Calculated properties

HISS run on N dangling bond (backed by two Si) with added F near the interface of Si3N4 on the polar faces of GaN, interface 2 between GaN (N face, (000-1)) and amorphous Si3N4, 1.8 Å into the Si3N4 (remark: one site in one model; the site was built around H, so may be tight; a lower structure may be missing; a nearby site is lower; a lower state of another sort isn't counted; not checked against measurements) finished: fluorine binding energy (positive when bound, relative to the free atom) for a charge-conserving reaction at q = 0 = 2.15 eV